Calculated properties

With HSE06 hybrid DFT, we obtain for Ag_Mg in rock-salt MgO (charge +2, spin 1/2, about D4h symmetry, nucleus: Ag with 6 O at 2.02 to 2.17 Å, part of the defect and with the most spin) (remark: transition-metal guests' couplings missed their lab check; the orbital term is left out, and may be large) a ¹⁰⁷Ag dipolar hyperfine coupling T (A_∥ = a_iso + 2T) of -22.8 MHz.
Calculations on Ag_Si in beta-Si₃N₄ (charge -1, spin 1, about Cs symmetry, nucleus: Ag with 4 N at 2.02 to 2.08 Å, part of the defect and with the most spin) with DD-PBE0 on HSE06 geometries (remark: transition-metal guests' couplings missed their lab check; the orbital term is left out, and may be large) yield a ¹⁰⁷Ag dipolar hyperfine coupling T (A_∥ = a_iso + 2T) of -7.59 MHz.
With DD-PBE0 on HSE06 geometries, we obtain for Ag_Sn in rutile SnO₂ (charge -1, spin 1, about D2h symmetry, nucleus: Ag with 6 O at 2.12 to 2.14 Å, part of the defect and with the most spin) (remark: transition-metal guests' couplings missed their lab check; the orbital term is left out, and may be large) a ¹⁰⁷Ag dipolar hyperfine coupling T (A_∥ = a_iso + 2T) of 2.96 MHz.